Task: estimate the r²SCAN+SOC result for electrons in AgInW2O8 (P2/c).
Answer: highest power factor over relaxation time (300 K) 12 ×10¹⁰ W/(m K² s), highest power factor over relaxation time (600 K) 16 ×10¹⁰ W/(m K² s) and highest power factor over relaxation time (900 K) 17 ×10¹⁰ W/(m K² s)

Task: estimate the DFT (r2SCAN) result for Ti$_2$Mg$_3$O$_7$ (Cmc2$_1$).
Answer: highest phonon frequency 797 cm-1, highest longitudinal phonon frequency at gamma 797 cm-1, mean phonon frequency 385 cm-1, Debye temperature of the mean phonon frequency 738 K, widest phonon gap 0 cm-1 and zero point energy 71.6 meV/atom